Simulation summary

compound & case & theory & remark & result \\
\hline
Al-doped tetragonal (P42/nmc) Hf$_{0.5}$Zr$_{0.5}$O$_{2}$ with Al on 12.5% of cation sites and compensating vacancies on 3.12% of O sites & epitaxially strained to the (111) plane of the polar phase at -2% biaxial strain, in its own lowest-energy orientation, single Hf$_{14}$Zr$_{14}$Al$_{4}$O$_{62}$ SQS & r²SCAN+rVV10 & the tetragonal cell is distorted, and is tetragonal only on average & average AIM (Bader) charge of Al 2.58 e; average AIM (Bader) charge of Hf 2.73 e; average AIM (Bader) charge of Zr 2.69 e; average AIM (Bader) charge of O -1.39 e \\
amorphous Al2O3 & one He atom, at one cell's lowest site, centred 2.54 Å from the nearest atom of the undisturbed glass, closest contact He to O 2.58 Å & PBE0-D3(BJ) on r²SCAN+rVV10 geometries & not checked against measurements; a learned potential made the glass & insertion energy (from the gas phase, negative when bound) 0.12 eV \\